Computed values

PBEsol gives HgTlNO₃Cl₂ (space group P6₃/mmc) a volume of 20 Å3/atom.